Computed values

formula & symmetry & system & functional & remark & result \\
\hline
Rb2NaAlH6 & Fm-3m & - & DFT (PBEsol) & - & volume per atom 14 Å^3/atom \\
Ga$_{5}$AlN$_{6}$ (gallium aluminum nitride) & Cmmm, No. 65 & -1% biaxial strain in the (001) plane & r2SCAN meta-GGA & - & volume per atom 9 Å^3/atom \\
Li$_{2}$H$_{6}$PtO$_{6}$ & P$\bar{3}$, No. 147 & - & r2SCAN+D3(BJ) & - & formation energy -1.3 eV/atom \\
Sc-Cd-Pt compound ScCdPt$_{4}$ & F$\bar{4}$3m, No. 216 & - & r2SCAN meta-GGA & without LO-TO splitting & highest Γ-point phonon frequency 264 cm⁻¹ \\
Mo$_{3}$Si$_{4}$ (molybdenum silicide) & I4/mmm, No. 139 & - & HSE06 hybrid DFT & - & volume per atom 14 Å^3/atom \\
Ta-V-Mo compound Ta$_{2}$V$_{3}$Mo & R$\bar{3}$m, No. 166 & - & DFT (PBEsol) & - & formation energy -0.2 eV/atom \\
AgIn2PSe2 & I-4m2 & +0.5% biaxial strain in the (001) plane & PET-MAD-S 1.6 (machine-learned potential) & - & energy difference ΔE with respect to the unstrained lattice 0.225 meV/atom; mean in-plane stress (negative in compression) 0.263 GPa \\
Mg$_{3}$CdTe$_{4}$ (magnesium cadmium telluride) & P$\bar{4}$3m, No. 215 & -1.5% uniaxial strain along [111] & r2SCAN meta-GGA & - & volume per atom 34 Å^3/atom \\